When monoclinic Sr$_{2}$BiTaO$_{6}$ in C2/m, No. 12 is calculated with PBEsol, the direction-averaged optical dielectric constant is 5.521 and the zero-frequency electronic refractive index (directional average) is 2.350. We ran EV93 on tetragonal ordered In$_{0.4}$Al$_{0.6}$P$_{0.2}$As$_{0.8}$ in I$\bar{4}$m2, No. 119 and found that its direction-averaged optical dielectric constant is 9.396 and its zero-frequency electronic refractive index (directional average) is 3.065. We ran r²SCAN+D3(BJ) on orthorhombic SrMg$_{2}$Si$_{2}$O$_{7}$ in Imm2, No. 44 and found that its direction-averaged optical dielectric constant is 2.993 and its zero-frequency electronic refractive index (directional average) is 1.730. When Cs6OS2 in P-3m1 is calculated with r²SCAN+D4, the direction-averaged optical dielectric constant is 3.856, the zero-frequency electronic refractive index (directional average) is 1.964 and the optical birefringence (extraordinary minus ordinary) is 0.012.